Calculated properties

* Ni$_4$Pd$_5$Cu (P4/mmm): DFT (r2SCAN) bulk elastic modulus 190 GPa